Calculated properties

At the RPBE level, the (100) AuCuAl2 surface (space group P21/m) (6.2 Å film) (remark: doubtful: it includes the strain energy of another functional's geometry) shows a surface energy of 1.1 J/m². According to revTPSS, the (100) PbGeSSe surface (space group Pmn21) (10.2 Å film) (remark: doubtful: it includes the strain energy of another functional's geometry) has a surface energy of 0.3 J/m². According to PET-MAD-S 1.6 (machine-learned potential), the (11-20) Cd5STe4 surface (space group R3m) (4.6 Å film) has a surface energy of 0.2 J/m². According to PET-OMat-S (machine-learned potential), the (100) LaNi2As2 surface (space group P4/nmm) (8.5 Å film) has a surface energy of 0.9 J/m². According to CHGNet 0.3.0+D3(BJ) (machine-learned potential), the (11-20) O3-LiCoO2 surface (8.5 Å film) has a surface energy of 1.3 J/m². According to SCAN, the (010) Ge2SiC3 surface (space group Cm) (4.8 Å film) (remark: doubtful: it includes the strain energy of another functional's geometry) has a surface energy of 1.3 J/m². According to PBEsol, the (11-20) surface of B2PSb (space group P3m1) (5.2 Å film) (remark: doubtful: it includes the strain energy of another functional's geometry) has a surface energy of 1.1 J/m². According to LDA, the (10-10) Mn3Ir surface (space group P63/mmc) (4.4 Å film) (remark: doubtful: it includes the strain energy of another functional's geometry) has a surface energy of 3.4 J/m². At the MACE-MPA-0 (machine-learned potential) level, the (001) surface of β-TaNO (space group P21/c) (5.2 Å film) shows a surface energy of 1.2 J/m². According to SevenNet-0 (machine-learned potential), the (11-20) MgSnN2 surface (space group P-6m2) (5.6 Å film) has a surface energy of 1.2 J/m². According to PBEsol, the (110) fcc Ni surface (7.3 Å film) has a surface energy of 2.7 J/m². Experimentally, Ni (Fm-3m) has a mean surface energy of 1.81 J/m² (solid at melting point). At the EAM (force field) level, the (001) Ag surface (space group Fm-3m) (10.1 Å film) shows a surface energy of 0.9 J/m². In experiments on Ag (Fm-3m), the mean surface energy is 1.14 J/m². At the PBE level, the (11-20) CuPt-ordered In2AsSb surface (6.8 Å film) shows a surface energy of 0.4 J/m². At the PET-OMAD-S (machine-learned potential) level, the (11-20) Si2CGe surface (space group R3m) (5.0 Å film) (remark: doubtful: the cell, or its vacuum, may be too small for this result) shows a surface energy of 0.9 J/m². At the SevenNet-l3i5 (machine-learned potential) level, the (100) surface of In2Te5 (space group I4/m) (12.0 Å film) shows a surface energy of 0.1 J/m². At the PET-OMAD-S (machine-learned potential) level, the (10-10) surface of MgSn2Br6 (space group P-31m) (12.2 Å film) shows a surface energy of 0.2 J/m². At the rigid-ion Morse (force field) level, the (001) GeSiO4 surface (space group P21/c) (4.7 Å film) shows a surface energy of 1.7 J/m². According to LDA, the (100) InI surface (space group Cmcm) (7.1 Å film) (remark: doubtful: it includes the strain energy of another functional's geometry) has a surface energy of 0.3 J/m². At the PBEsol level, the (101) L10 TiAl surface (6.9 Å film) shows a surface energy of 1.9 J/m². According to PET-MAD-S 1.6 (machine-learned potential), the (010) Ti2SiGe surface (space group C2/m) (3.6 Å film) has a surface energy of 1.6 J/m². At the PET-OMat-S (machine-learned potential) level, the (11-20) ZnSnN2 surface (space group P-6m2) (5.4 Å film) shows a surface energy of 1.0 J/m². According to SCAN, the (110) cubic GaAs surface (6.1 Å film) (remark: doubtful: it includes the strain energy of another functional's geometry) has a surface energy of 0.8 J/m². As measured, it has a surface energy of 0.76 J/m² (single crystal, (110) face, double cantilever beam). At the PET-OMat-S (machine-learned potential) level, the (10-10) Ti3CN2 surface (space group P-3m1) (10.5 Å film) shows a surface energy of 3.0 J/m². According to SevenNet-l3i5 (machine-learned potential), the (001) Na4IrO4 surface (space group I4/m) (9.4 Å film) has a surface energy of 0.4 J/m².